Calculated properties

c-Si, Zn-vacancy complex, charge -1, spin 1/2, about Cs symmetry, nucleus: Si with 3 Si at 2.36 to 2.39 Å and 1 Zn at 2.78 Å, with the most spin | r2SCAN on HSE06 geometries (remark: the isotropic part lacks core polarization) | isotropic HFCC of ²⁹Si: -264 MHz | b(²⁹Si) (A∥ = a + 2b): -20.9 MHz
4H-SiC, B incorporated on the C sublattice next to the C self-interstitial, 4H polytype, charge 0, spin 1/2, on the quasi-cubic site of C, about Cs symmetry, nucleus: Si with 4 C at 1.91 to 1.94 Å, 2.49 Å from the atom with the most spin | r2SCAN on HSE06 geometries (remark: this charge is never the stable one; the isotropic part lacks core polarization) | isotropic HFCC of ²⁹Si: 6.81 MHz | b(²⁹Si) (A∥ = a + 2b): -3.03 MHz